According to r2SCAN+rVV10, C16H13BrOS [Cc] has a m_h* along b of 2.6 mₑ and a hole mass parallel to the c-axis of 8.3 mₑ.